First-principles data

| formula | symmetry | theory | remark | energy of mixing from WReSSe3 and WReTeSe3 in the Pmn21 structure [meV/atom] |
|---|---|---|---|---|
| monoclinic ordered WReTe₀.₅S₀.₅Se₃ | Pm | rev-vdW-DF2 | doubtful: the cell and its end members may not have kept one structure | 4.061 |